SevenNet-l3i5 (machine-learned potential) predicts that Ag₇PrO₁₂ in #204 (+0.75% strain applied along the [110] axis) has a strain-induced change in total energy of -1.851 meV/atom and a uniaxial stress σ (positive in tension) of -1.416 GPa.

DFT-PBEsol gives Zn₃Hg₃SSe₅ in #156 ((0001) plane strained biaxially by +2.4%) a strain-induced change in total energy of 7.577 meV/atom and an average in-plane stress (tensile positive) of 2.151 GPa.

PET-OMat-S+D3(BJ) (machine-learned potential) predicts that Al₂In₃PSb₄ in #8 (shear strain of +3% between the [010] and [001] directions) has a strain-induced change in total energy of 1.945 meV/atom and a tangential stress of 0.678 GPa.

DFT-r2SCAN predicts that PbGe3SSe3 in Cm (-2.25% uniaxial strain along [010]) has a strain-induced change in total energy of 1.953 meV/atom and a uniaxial stress σ (positive in tension) of -1.075 GPa.

PET-OMat-S (machine-learned potential) gives Mn3FeCo2Ni6 in Pmm2 (+2% biaxial strain in the (001) plane) a strain-induced change in total energy of 9.247 meV/atom and an average in-plane stress (tensile positive) of 6.362 GPa.

DFT-r2SCAN gives ZrSc₂Cd in #123 ((001) plane strained biaxially by +1.5%) (remark: doubtful) a strain-induced change in total energy of 1.918 meV/atom.

DFT-PBEsol predicts that PtCo₄Mn in #10 (+3% strain applied along the [100] axis) (remark: doubtful) has a strain-induced change in total energy of 9.863 meV/atom.

DFT-PBEsol gives UNi4Al in F-43m (+2% biaxial strain in the (001) plane) a strain-induced change in total energy of 7.032 meV/atom and an average in-plane stress (tensile positive) of 4.146 GPa.

r²SCAN+D3(BJ) gives C₅N₄ in #161 (shear strain of +6.75% between the [11̄00] and [112̄0] directions) a strain-induced change in total energy of 1.981 meV/atom and a tangential stress of 0.653 GPa.

DFT-PBEsol gives CdF2 in Pnma (+2% biaxial strain in the (010) plane) a strain-induced change in total energy of 4.118 meV/atom and an average in-plane stress (tensile positive) of 2.729 GPa.

PET-MAD-S 1.6 (machine-learned potential) predicts that NaTaF6 in P42/mcm (+4.5% shear strain between [001] and [110]) has a strain-induced change in total energy of 0.128 meV/atom and a tangential stress of 0.090 GPa.

DFT (LDA) gives P in R-3m (+1.2% uniaxial strain along [0001]) a strain-induced change in total energy of 0.237 meV/atom and a uniaxial stress σ (positive in tension) of 0.284 GPa.

DFT-r2SCAN gives Hg₆S₄SeTe in #156 (-1% strain applied along the [112̄0] axis) a strain-induced change in total energy of 0.261 meV/atom and a uniaxial stress σ (positive in tension) of -0.337 GPa.

DFT-PBEsol gives zircon-type VScO₄ ((110) plane strained biaxially by +3%) a strain-induced change in total energy of 13.09 meV/atom and an average in-plane stress (tensile positive) of 5.977 GPa.

PET-OMat-S (machine-learned potential) gives In2Ge2O7 in Fd-3m (-1.2% uniaxial strain along [110]) a strain-induced change in total energy of 0.927 meV/atom and a uniaxial stress σ (positive in tension) of -2.286 GPa.

DFT-HSE06 predicts that SiGe₃N₄O₂ in #1 ((001) plane strained biaxially by +3%) (remark: doubtful: two programs disagree under PBEsol) has a strain-induced change in total energy of 18.23 meV/atom.

DFT-r2SCAN gives Sn₂Cd₂PSb₃ in #5 ((001) plane strained biaxially by +2.4%) a strain-induced change in total energy of 8.041 meV/atom and an average in-plane stress (tensile positive) of 1.692 GPa.

PET-MAD-S 1.6 (machine-learned potential) gives Ta₂Mg₂O₇ in #12 (-1% strain applied along the [100] axis) a strain-induced change in total energy of 0.674 meV/atom and a uniaxial stress σ (positive in tension) of -1.597 GPa.

r²SCAN-L gives Cu2HgSnS4 in I-42m (-3% biaxial strain in the (001) plane) a strain-induced change in total energy of 7.991 meV/atom and an average in-plane stress (tensile positive) of -2.101 GPa.

PET-OMAD-S (machine-learned potential) predicts that LuYH₂O₂S₂ in #6 ((001) plane strained biaxially by -1.2%) has a strain-induced change in total energy of 1.740 meV/atom and an average in-plane stress (tensile positive) of -1.575 GPa.

PET-OMat-S (machine-learned potential) predicts that IrFe₃ in #123 ((001) plane strained biaxially by +3.6%) has a strain-induced change in total energy of 23.49 meV/atom and an average in-plane stress (tensile positive) of 7.871 GPa.

MACE-MPA-0 (machine-learned potential) predicts that MoNiF₆ in #148 (+1.2% strain applied along the [0001] axis) has a strain-induced change in total energy of 0.396 meV/atom and a uniaxial stress σ (positive in tension) of 0.757 GPa.

DFT-r2SCAN predicts that In₇Pd₃ in #229 (+2.4% strain applied along the [001] axis) has a strain-induced change in total energy of 4.287 meV/atom and a uniaxial stress σ (positive in tension) of 2.691 GPa.

SevenNet-0 (machine-learned potential) gives ZnWV in #156 ((112̄0) plane strained biaxially by -1%) a strain-induced change in total energy of 2.918 meV/atom and an average in-plane stress (tensile positive) of -3.337 GPa.